DFT results

tetragonal CeLiNSe in P4/nmm, no. 129 / r²SCAN+D4 / formation energy from the elements: -1.75 eV atom⁻¹
trigonal Bi3CuPd3Mg2 in P3m1, no. 156 / r²SCAN+rVV10 / formation energy from the elements: -0.30 eV atom⁻¹
tetragonal BeIr2B2 in I4/mmm, no. 139 / r²SCAN+rVV10 / ρ: 12.74 g/cm3 / formation energy with respect to competing phases: 315 meV/atom / cohesive energy Ec: 6.47 eV atom⁻¹ / total density of states (TDOS) at EF: 0.07 per eV per atom
cubic AlTlO2 in Fd-3m, no. 227 / HSE / calculated energy band gap: 3.44 eV
trigonal MgYbS2 in P3m1, no. 156 / r²SCAN / calculated energy band gap: 0.35 eV
alpha-BiB3O6, gap: HSE06, wavelength: 589, thickness: 500 / an independent-particle absorption spectrum with spin-orbit coupling (PBE, with HSE06's shift) / Abbe number with SOC: 34.4
Sr3GeSe3S in R3m / HSE / calculated energy band gap: 1.68 eV
NiAs-type VP, spin-restricted / r²SCAN / formation energy from the elements: -0.89 eV atom⁻¹; vs experimental value: VP (P63/mmc): formation enthalpy = -1.322 eV/atom (298 K)
orthorhombic Ni3CoLuP2 in Pmn21, no. 31 / r²SCAN / ρ: 9.02 g/cm3 / formation energy with respect to competing phases: 27 meV/atom / cohesive energy Ec: 5.07 eV atom⁻¹ / total density of states (TDOS) at EF: 0.50 per eV per atom
CuAuI2 in Pccm / r²SCAN / conduction-band effective mass: 0.24 m0
cubic Tl4Te3 in I-43d, no. 220 / a learned potential, Reuss's bound at 300 K, on a structure that the potential relaxed and DFT didn't / Reuss-averaged bulk modulus BR at room temperature (ML potential): 32.1 GPa
CdZnGeSe4 in I-4 / r²SCAN+rVV10 / lowest optical phonon frequency at Γ: 63 cm⁻¹ / highest zone-centre phonon wavenumber with the longitudinal-optical (LO) correction: 297 cm⁻¹